We ran DFT-HSE06 on Ni$_{6}$AuAg$_{3}$InSn in P3m1, no. 156 and found that its volume per atom is 16 Å3/atom.
We ran rSCAN on the (0001) surface of Te in P3121 (7.9 Å film) and found that its surface formation energy is 0.5 J/m2.
When a thin (11-20)-oriented layer of Hf$_{3}$TiP$_{4}$ (about 7 Å thick, with Sb for the outermost P) is calculated with DFT-r2SCAN, the work function Φ is 4.3 eV.
We ran PET-MAD-S 1.6 (machine-learned potential) on Ag$_{5}$Te$_{2}$Se in C2/c, no. 15 and found that its lowest q = 0 optical phonon frequency ν$_{opt}$ (minus sign if imaginary) is 20.89 cm⁻¹.
When CsClF$_{6}$ in R-3m, no. 166 is calculated with DFT-PBEsol (remark: without LO-TO splitting), the highest Γ-point phonon frequency is 608 cm⁻¹.
When a Cu$_{Ni}$ center (9-fold site) in Mg$_{3}$TiNi$_{4}$ in P4/mmm, no. 123 (1 in 16) is calculated with MACE-MPA-0 (machine-learned potential), the substitution energy E$_{sub}$ is 0.6 eV.
When Ti$_{2}$FeCoSb$_{2}$ in R3m, no. 160 is calculated with DFT-r2SCAN (remark: doubtful), the DOS within ~0.4 eV of E$_{F}$ is 0.428 states/eV per atom, the spin polarisation near the Fermi level is -67.37 % and the largest atomic spin magnetic moment is 1.875 μB.
When ZnO(001) surface in Pnma, no. 62 (10.4 Å film) is calculated with DFT-r2SCAN, the electron affinity χ is 3.9 eV. Experimentally, ZnO (P63mc) has an electron affinity of 4.3 eV.
When La2Rh2Ga in Cmce is calculated with DFT-PBEsol, the DOS within ~0.4 eV of E$_{F}$ is 0.770 states/eV per atom.
When Ga$_{5}$PAs$_{4}$(100) surface in Imm2, no. 44 (7.9 Å film) is calculated with DFT-PBEsol, the surface formation energy is 0.7 J/m2.
When CeRu2CP in Cmcm, no. 63 is calculated with r2SCAN-L, the DOS within ~0.4 eV of E$_{F}$ is 1.558 states/eV per atom.
We ran DD-RSH-CAM on a neutral Ti vacancy in MgTiO3 in P-1 (30-atom cell) (remark: doubtful) and found that its calculated largest E$_{g}$ near the Fermi energy is 2.564 eV. In the lab, undoped MgTiO3 (R-3) shows a band gap of 3.7 eV (298 K).